crystal & symmetry & functional & remark & net magnetic moment [μB per atom] \\
\hline
Cs2BiCu3S4 & P213, No. 198 & r2SCANh & - & 0.00 \\
Nb2MoO7 & P21/c, No. 14 & HSE06+D3 & - & 0.00 \\
CoB & P-6m2 & DFT-r2SCAN & - & 0.00 \\
NiSi3 & P63/mcm, No. 193 & DFT-r2SCAN & - & 0.00 \\
Ni3BiN & I4/mmm & r2SCAN+rVV10 & - & 0.00 \\
Ti3Nb2Mn5 & P4/nmm & DFT-r2SCAN & - & 0.21 \\
chromium monocarbide & P63/mmc, No. 194 & r2SCAN+rVV10 & - & 0.00 \\
Mn3FeIr2 & Amm2 & DFT-r2SCAN & the magnetic order is undecided & 0.11 \\
Zn3SnSe5 & Pmma, No. 51 & r2SCAN+rVV10 & - & 0.00 \\
CoGaNbS5 & P21/m, No. 11 & r2SCAN+rVV10 & - & 0.00 \\
magnesium cyanamide & C2/m, No. 12 & r2SCAN+rVV10 & - & 0.00 \\
GdCo & R-3m, No. 166 & DFT-r2SCAN & the magnetic order is undecided & 0.00 \\